HSE06 predicts that Pd migration by the interstitial mechanism in beta-Ga2O3 [C2/m] (path: the lowest for long-range travel along one line, charge +2) (remark: a rival form or path lies close; not checked against measurements) has a migration volume ΔVm = ∂Em/∂P of 2.5 Å3, a strain derivative of the migration barrier for biaxial strain in the (001) plane (tensile positive) of -115 meV/% and a slope of the hopping barrier versus tensile strain for uniaxial loading along [100] of -56 meV/%.